crystal & system & functional & remark & internuclear distance of the oxygen-hydrogen bond [Å] & internuclear distance of the oxygen-carbon bond [Å] & H-bond distance between its own H and the accepting O atom [Å] & vertical offset Δz from the highest non-H atom of the pre-adsorption surface [Å] \\
\hline
amorphous SiO$_2$ surface with OH at an areal density of 4.1 nm⁻² & O atom (in a molecule with no bond to the surface; bonded to H and C; donating an H bond to O) of intact adsorbed EtCOOH, coverage 0.69 × 10¹⁴ cm⁻² & r2SCAN+rVV10 & one small patch, and a learned potential made the glass; the surface is metastable, as it has a lower form & 0.98 & 1.33 & 1.85 & -0.8 \\